compound, space group, method, r2SCAN phonon-limited temperature coefficient of resistivity α at 300 K with any correction for spin-orbit coupling [% per K]
ScTaC, "Pmmn, #59", "Ziman's formula (on r2SCAN's electron-phonon coupling, with PBEsol's spin-orbit correction)", 0.426